Task: estimate the DFT-PBEsol result for the (11-20) surface plane of L1₁-ordered PtCu (5.4 Å film).
Answer: average nearest-neighbor distance 2.556 angstrom, distance between the top and bottom atomic planes of the slab 3.947 angstrom and shortest nearest-neighbor distance 2.536 angstrom

Q: What does r2SCAN+rVV10 give for the (110) surface of FeCoMn2 (F-43m) (4.0 Å film) (remark: doubtful)?
A: The density of states N(E) averaged over approximately E_F ± 0.2 eV is 0.661 states/eV per atom and the spin polarization ratio near the Fermi energy is -55.44 %.

Q: What does DFT-PBEsol give for the (10-10) surface plane of C14 HfAl2 (13.5 Å film)?
A: The average nearest-neighbor distance is 2.713 angstrom, the distance between the top and bottom atomic planes of the slab is 12.53 angstrom and the shortest nearest-neighbor distance is 2.458 angstrom.

Q: What does PBE+D3(BJ) give for P on the S site (P_S) in In3GaSe3S (P3m1, No. 156) (1 in 4)?
A: The energy of substitution is 1.83 eV.

Task: estimate the DFT-PBE result for the (110) surface of rock-salt HfC (Fm-3m) (6.6 Å film).
Answer: average nearest-neighbor distance 2.171 angstrom, distance between the top and bottom atomic planes of the slab 4.706 angstrom and shortest nearest-neighbor distance 2.161 angstrom

Task: estimate the DFT-PBEsol result for the (100) surface of Ga3P2As (I-4m2) (5.8 Å film).
Answer: average nearest-neighbor distance 2.362 angstrom, distance between the top and bottom atomic planes of the slab 4.487 angstrom and shortest nearest-neighbor distance 2.333 angstrom

Task: estimate the DFT-PBE result for a neutral Ta monovacancy (V_Ta) (site 2 of 2) in YScTa2O8 (P2, No. 3) (24-atom cell).
Answer: cell spin magnetic moment 5 μ_B and maximum local spin moment 0.697 μ_B

Q: What does rev-vdW-DF2 give for GeSb2Se2Te2 (R3m, No. 160)?
A: The average volume per atom is 28.5 Å^3/atom.

Q: What does PBE+D4 give for a neutral Ga vacancy (site 2 of 7) in InGa7Se8 (P1) (32-atom cell)?
A: The computed max. energy gap near E_F is 0.412 eV and the computed E_LUMO − E_HOMO is 0.000 eV.

Q: What does optB86b-vdW give for I substituting for Se (site 3 of 3) in In2Ga2Se3Te (P3m1) (1 in 12)?
A: The computed E_LUMO − E_HOMO is 0.000 eV.

Task: estimate the DFT-r2SCAN result for S on the N site (S_N) in osbornite (titanium nitride) (1 in 16).
Answer: a 4.293 angstrom, doped-site bond distance d_avg, averaged over the 6 nearest neighbours 2.337 angstrom and per-atom volume change ΔV/V_0 3.843 %

Q: What does DFT-r2SCAN give for a neutral O monovacancy (V_O) (site 1 of 6) in Ba2SrTi3O9 (Pmm2, No. 25) (30-atom cell)?
A: The maximum local spin moment is 0.208 μ_B.

Q: What does DFT-r2SCAN give for LaAc3 (Pm-3m, No. 221)?
A: The formation energy from the elements is 0.01 eV atom⁻¹.

Q: What does DFT-PBEsol give for a neutral In monovacancy (V_In) (next to 4 P) in In3GaP2As2 (P3m1, No. 156) (32-atom cell)?
A: The mean outward NN displacement Δr around the defect is -0.249 angstrom and the maximum atomic displacement in the host lattice is 0.281 angstrom.

Q: What does r2SCAN+D3(BJ) give for B substituting for C (site 2 of 3) in SnC (P63mc) (1 in 24) (remark: doubtful: it includes the strain energy of another functional's geometry)?
A: The energy of substitution is 0.42 eV.

Task: estimate the DFT-PBEsol result for the (111) surface of Ag (Fm-3m) (12.0 Å film) (remark: doubtful: it includes the strain energy of another functional's geometry).
Answer: specific surface energy 0.99 J m-2
Experiment gives Ag (Fm-3m) a mean surface energy of 1.14 J/m².

Q: What does DFT (LDA) give for the (10-10) surface plane of hexagonal cadmium telluride (12.1 Å film)?
A: The ionization energy is 5.50 eV.
Experiment gives CdTe (phase not stated) an ionisation energy of 5.78 eV (photothreshold).

Q: What does DFT-PBEsol give for a neutral Si-on-Ge antisite (site 1 of 2) in SnGe2SiO8 (P2) (24-atom cell, from the pure elements)?
A: The E_f is -2.81 eV.

Q: What does DFT-PBEsol give for the (010) surface plane of orthorhombic copper germanium selenide (Imm2, No. 44) (5.9 Å film)?
A: The work function φ is 4.58 eV.

Q: What does DFT-r2SCAN give for Al3BN4 (P-43m)?
A: The average volume per atom is 9.2 Å^3/atom.

Task: estimate the r2SCANh result for HfZrTi2Se8 (Pmm2, No. 25).
Answer: computed max. energy gap near E_F 0.719 eV and computed E_LUMO − E_HOMO 0.719 eV

Task: estimate the DFT (LDA) result for the (10-10) surface plane of Cu2Al3 (P-3m1, No. 164) (7.2 Å film) (remark: doubtful: it includes the strain energy of another functional's geometry).
Answer: specific surface energy 1.73 J m-2

Q: What does DFT-r2SCAN give for KNa3Ga6 (I4mm, No. 107)?
A: The average volume per atom is 24.2 Å^3/atom.

Task: estimate the RPBE result for the (110) surface plane of rock-salt lithium chloride (Fm-3m, No. 225) (14.6 Å film).
Answer: ionization energy 6.77 eV